Computed values

Task: estimate the HSE06 on r2SCAN+rVV10 geometries result for Ce-doped polar orthorhombic Hf0.5Zr0.5O2 (Pca2₁) with Ce on 18.8% of cation sites (zero stress, one Hf13Zr13Ce6O64 SQS supercell, coherent switching, oxygen moving across the cation planes, Pbcm pathway) (remark: not checked against measurements).
Answer: switching barrier 164.6 meV per formula unit

Task: estimate the r2SCAN with half a core hole result for an O atom (neighbours Zn at 1.95 Å (which has 5 O), Zn at 1.96 Å (4 O), Zn at 2.07 Å (4 O), In at 2.20 Å (4 O); 3.38 Å from the defect) at an O vacancy (charge 0; the missing O was bonded to 2 In and 2 Zn; nearest metals Zn at 1.7 Å, In at 1.7 Å, In at 2.3 Å, Zn at 3.0 Å and Ga at 3.5 Å) in non-crystalline In–Ga–Zn oxide with [In]:[Ga]:[Zn] = 1:1:2 (broadened by 1 eV, energy scale aligned to the experimental peak of ZnO) (remark: such values missed their lab check; a learned potential made the glass; the structure isn't a minimum in HSE06).
Answer: onset of the O K-edge absorption (where the cross-section reaches 0.25 Mb) 531.75 eV, centroid of the O K-edge absorption (over 528 to 548 eV) 538.73 eV, peak energy of the O K-edge absorption (1st of 2 peaks) 535.4 eV and peak energy of the O K-edge absorption (2nd of 2 peaks) 545.1 eV

Task: estimate the HSE06 on r2SCAN geometries result for an O atom (bonded to 2 In and 1 Zn; 3.02 Å from the defect) at an O vacancy holding one H (charge -1; as H on metal; the missing O was bonded to 1 In, 1 Ga and 2 Zn; nearest metals Ga at 1.9 Å, Zn at 2.0 Å, In at 2.2 Å, Zn at 2.7 Å and Ga at 3.5 Å) in a-InGaZnO4 at a low density of 5.53 g/cm³ (remark: such values missed their lab check; a learned potential made the glass; it may ionize in a larger cell; metals trap two of the electrons, and in HSE06 such forms are almost never as stable as charge +1).
Answer: quadrupole coupling C_Q of ¹⁷O 4.73 MHz

Q: What does ωB97M-V//ωB97X-D3(BJ) give for the gas-phase ligand exchange MoH2Cp2 + Zn(C2H5)2 → MoH(C2H5)Cp2 + ZnH(C2H5) (remark: not checked against measurements)?
A: The reaction enthalpy at 298 K is 46.0 kJ/mol, the Gibbs energy of reaction at 100 °C and 1 bar is 53.5 kJ/mol, the Gibbs energy of reaction at 200 °C and 1 bar is 54.7 kJ/mol, the Gibbs energy of reaction at 300 °C and 1 bar is 55.8 kJ/mol and the Gibbs energy of reaction at 400 °C and 1 bar is 56.7 kJ/mol.